compound & symmetry & theory & remark & formation energy [eV/atom] \\
\hline
Cr$_{2}$W$_{8}$NbTi$_{3}$Ta$_{2}$ & Pm, monoclinic & hybrid DFT (HSE06) & doubtful: it includes the strain energy of another functional's geometry & 0.19 \\